Simulation summary

formula & case & theory & remark & thermochemical reaction threshold ΔE(0 K) [eV] \\
\hline
the gas-phase ion-pair formation e⁻ + HfF4(CO) → HfF4⁻ + CO⁺ + e⁻ & - & r2SCAN-D4//ωB97X-D3(BJ) & not checked against measurements & 13.72 \\
dissociative electron attachment to gas-phase RuI(CO)$_{2}$ producing RuI(CO)⁻ and CO & - & B2GP-PLYP-D3(BJ)//ωB97X-D3(BJ) & not checked against measurements & -0.47 \\
the gas-phase dissociative electron attachment e⁻ + Te(CF3) → Te + CF3⁻ & - & r2SCAN-D4//ωB97X-D3(BJ) & not checked against measurements & 0.56 \\
gas-phase electron-impact dissociative ionization e + BI$_{2}$ → BI⁺ + I + 2e & - & CCSD(T)//ωB97X-D3(BJ) & not checked against measurements & 11.23 \\
gas-phase dissociative ionization e⁻ + APTES → CH3CH2OSi(CH2CH2CH2)(OCH2CH3)2⁺ (rearranged) + NH2 + 2 e⁻ & parent molecule: (3-aminopropyl)triethoxysilane & r2SCAN-D4//ωB97X-D3(BJ) & not checked against measurements & 9.00 \\
the gas-phase dissociative ionization e⁻ + ZnEt(tBu) → ZnEt⁺ + tBu + 2 e⁻ & - & B2GP-PLYP-D3(BJ)//ωB97X-D3(BJ) & not checked against measurements & 9.40 \\
process ScCl$_{3}$(NH$_{3}$)(g) + e⁻ → ScCl$_{2}$(NH$_{3}$)(g) + Cl⁺(g) + 2e⁻ & - & PBE0-D3(BJ)//ωB97X-D3(BJ) & not checked against measurements & 18.20 \\
the gas-phase ion-pair formation e⁻ + dmbd → CH3CCH2⁺ + CH3CCH2⁻ + e⁻ & parent molecule: 2,3-dimethyl-1,3-butadiene & CCSD(T)//ωB97X-D3(BJ) & not checked against measurements & 11.57 \\
dissociative electron attachment to gas-phase HI producing I⁻ and H & - & CCSD(T)//ωB97X-D3(BJ) & not checked against measurements & 0.02 \\
the gas-phase dissociative electron attachment e⁻ + ZnMe(OiPr) → Zn(OiPr)⁻ + CH3 & - & ωB97M-V//ωB97X-D3(BJ) & not checked against measurements & 1.52 \\
the gas-phase dissociative ionization e⁻ + GaH3(PMe3) → GaH2(PMe3)⁺ + H + 2 e⁻ & - & ωB97M-V//ωB97X-D3(BJ) & not checked against measurements & 8.67 \\
gas-phase dissociative electron attachment e⁻ + ZnMe(SiMe3) → ZnMe⁻ + SiMe3 & - & r2SCAN-D4//ωB97X-D3(BJ) & not checked against measurements & 1.99 \\
electron-impact ion-pair formation from gas-phase SiHF$_{2}$Br giving SiHFBr⁺ and F⁻ & - & r2SCAN-D4//ωB97X-D3(BJ) & not checked against measurements & 11.36 \\
dissociative attachment process e + SiCl$_{2}$BrI → Br⁻ + SiCl$_{2}$I in the gas phase & - & CCSD(T)//ωB97X-D3(BJ) & not checked against measurements & 0.52 \\
the gas-phase dissociative electron attachment e⁻ + TiCl3(NHtBu) → TiCl2(NHtBu) + Cl⁻ & - & B2GP-PLYP-D3(BJ)//ωB97X-D3(BJ) & not checked against measurements & 0.78 \\
process ZrOCl(g) + e⁻ → ZrO(g) + Cl⁺(g) + 2e⁻ & - & ωB97M-V//ωB97X-D3(BJ) & not checked against measurements; a ground state's spin is unsure; spin-contaminated & 17.80 \\